Li2MnBr2Cl2 (Cmmm), 1 + 1 superlattice by r²SCAN -> mean atomic volume 22.0 Å^3/atom
ZnSnO3, sheet, two layers, parallel, O over O by HSE12s -> calculated minimum direct energy gap 0.153 eV
W2RhAg (P4/mmm) by PET-MAD-S 1.6 (machine-learned potential) -> incompressibility 229 GPa
BiGaInAs (P-4m2), m/n superlattice, m = 2, n = 2 by PET-MAD-S 1.6 (machine-learned potential) -> arithmetic mean of the Voigt and Reuss shear moduli 24.31 GPa, Hill-averaged Young's modulus 62.15 GPa, C11 79.59 GPa, C12 24.75 GPa, C13 35.81 GPa, C33 68.50 GPa
HfSSe, free-standing 2D crystal, 2L, parallel, top-layer Se over bottom-layer Hf by LDA -> bilayer E_bind per unit area 0.153 J m⁻²
Cu3YAsP (P-3m1), m/n superlattice, m = 2, n = 2 by r²SCAN -> density 6.862 g/cm^3, average nearest-neighbor distance 2.503 angstrom, unit-cell edge length a 4.021 angstrom, c lattice constant 13.32 angstrom, mean P–neighbor distance (3 nearest neighbors) 2.371 angstrom, mean As–neighbor distance (3 nearest neighbors) 2.440 angstrom
WNi3 (P4/mmm) by MACE-MPA-0 (machine-learned potential) -> arithmetic mean of the Voigt and Reuss shear moduli 77.04 GPa, Hill-averaged Young's modulus 207.2 GPa, C11 338.5 GPa, C12 154.7 GPa, C13 192.9 GPa, C33 254.2 GPa
GaFeRuCr (F-43m) by SevenNet-0 (machine-learned potential) -> formation enthalpy -0.16 eV per atom